Computed values

Compound	Symmetry	Case	Functional	Remark	Result
CuIrBa$_2$S$_6$	#87	-	DFT-LDA	doubtful: it includes the strain energy of another functional's geometry	E$_{form}$ -1.13 eV atom⁻¹
Zn$_3$HgSSe$_3$ (010) surface	#8	d$_{slab}$ = 4.0 Å	HSE06 hybrid DFT	-	specific surface energy 0.23 J m⁻²
Pd$_2$ZrLa	-	(110) film, ~7 Å thick, indexed on the ordered crystal's axes	SCAN+rVV10	-	work function 3.15 eV
NiCoFeMn (11$\bar{2}$0) surface	#156	d$_{slab}$ = 3.7 Å	PBEsol+DMFT	-	largest persistent d-electron local moment in the paramagnet 3.967 μB; highest instantaneous on-site magnetic moment of the d electrons 4.045 μB
Mg3SeTe2	Cm	-	B1WC	-	calculated energy band gap 2.96 eV
In$_2$AuAgO$_4$	#10	-	HSE06 hybrid DFT	-	crystallographic density D$_x$ 8.403 g/cc; average nearest-neighbor distance 2.092 angstrom; mean nearest-neighbour (NN) distance of silver for a coordination number of 2 2.111 angstrom; mean nearest-neighbour (NN) distance of gold for a coordination number of 2 2.029 angstrom
GaTi$_6$Si	#187	neutral antisite gallium on the titanium sublattice (Ga$_\text{Ti}$) (site 1 of 2), 24-atom host supercell, chemical potentials taken from the elemental phases	MACE-MPA-0 (machine-learned potential)	-	E$_{form}$ -0.08 eV
Bi$_4$InTe$_7$	#164	tungsten-for-bismuth substitution (W$_\text{Bi}$) (site 1 of 2), doped with 25% tungsten	WC	-	density of states within about 0.4 eV of the Fermi energy 0.461 states/eV per atom